Within r2SCAN+rVV10, averaged at 300 K, tetragonal TlFeS2 (P4_2/mmc) is found to have a direction-averaged hole mass of 1.32 m_e.